Calculated properties

c-[C(CHC)CH(O)CHCCH]* → CHCCHCH(O)CCHC* on Rh(100)
functional: harmonic transition-state theory on rev-vdW-DF2
remark: this method missed its lab check on barriers
200 °C forward rate constant, log10(k/s⁻¹): 5.4
300 °C forward rate constant, log10(k/s⁻¹): 6.8
400 °C forward rate constant, log10(k/s⁻¹): 7.8
common logarithm of the rate constant of the back reaction in s⁻¹ at 300 °C: 2.6

Langmuir–Hinshelwood step MoBr4* + H* → MoBr3* + HBr* on the (110) surface of Mo precovered with 10.7 H per nm², lateral cell area: 1.12 nm²
functional: harmonic transition-state theory on optB88-vdW//rev-vdW-DF2
remark: the same calculation in rev-vdW-DF2 missed its lab check on clean surfaces' barriers; it may split as it lands; the barrier may be too high, as the path starts above the reactants' lowest state; no saddle, and the path may rise further; may be too fast, as any rise to the separated fragments isn't counted
log10 k_fwd (s⁻¹ per site, unit coverages) at 200 °C: -19.7
log10 k_fwd (s⁻¹ per site, unit coverages) at 300 °C: -13.7
log10 k_fwd (s⁻¹ per site, unit coverages) at 400 °C: -9.5

reaction tmm* → CH2C(CH)CH2* + H* on Al/Ru-terminated RuAl(110), tmm: trimethylenemethane
functional: harmonic transition-state theory on rev-vdW-DF2
remark: this method missed its lab check on barriers
200 °C forward rate constant, log10(k/s⁻¹): 9.1
300 °C forward rate constant, log10(k/s⁻¹): 9.7
400 °C forward rate constant, log10(k/s⁻¹): 10.2
log10 of the reverse rate coefficient in s⁻¹ per surface site at 300 °C, for unit coverages of the reacting species: 8.4

the reaction CH* → C* + H* on Ir(111) precovered with 3.9 N per nm², 1.03 nm² cell
functional: harmonic transition-state theory on RPBE//rev-vdW-DF2
200 °C forward rate constant, log10(k/s⁻¹): 0.3
300 °C forward rate constant, log10(k/s⁻¹): 2.5
400 °C forward rate constant, log10(k/s⁻¹): 4.2
log10 of the reverse rate coefficient in s⁻¹ per surface site at 300 °C, for unit coverages of the reacting species: 8.7

reaction Ru(EtCp)(dmpd)* → Ru(cyclo[C(CH2CH3)CCHCHCH])(dmpd)* + H* on Ru(10-15) precovered with 5.9 CO per nm², 1.69 nm² cell, dmpd: 2,4-dimethylpentadienyl
functional: harmonic transition-state theory on r2SCAN+rVV10//rev-vdW-DF2
remark: the same calculation in rev-vdW-DF2 missed its lab check on clean surfaces' barriers; the barrier may be too high, as the path starts above the reactants' lowest state; may be too fast, as any rise to the separated fragments isn't counted
200 °C forward rate constant, log10(k/s⁻¹): -0.8
300 °C forward rate constant, log10(k/s⁻¹): 1.8
400 °C forward rate constant, log10(k/s⁻¹): 3.6